{"compound": "Pb4SnTe5", "space_group": "R-3m", "observed": "Pb0.8Sn0.2Te (alloy, Fm-3m): band gap = 0.21 eV (300 K, p-type, electrolyte contact, near-surface region, capacitance-voltage extrapolation)", "method": "DD-RSH-CAM", "calculated Eg^dir [eV]": 0.749}
{"compound": "CaSe3", "space_group": "Pc", "method": "r2SCANh+SOC", "calculated Eg^dir [eV]": 1.219}